{"compound": "CoPtAl2", "space_group": "P3m1, No. 156", "method": "DFT (PBEsol)", "remark": "doubtful", "net magnetization [μ_B/atom]": 0.30}
{"compound": "CoAg", "space_group": "R-3m, No. 166", "method": "r2SCAN meta-GGA", "net magnetization [μ_B/atom]": 0.91}
{"compound": "ordered Co3Sn0.5Ge0.5C", "space_group": "P4/mmm, No. 123", "method": "DFT (PBE)", "net magnetization [μ_B/atom]": 0.18}
{"compound": "MnCoNi6", "space_group": "C2/m, No. 12", "system": "-0.5% biaxial strain parallel to (001)", "method": "DFT (PBEsol)", "net magnetization [μ_B/atom]": 1.08}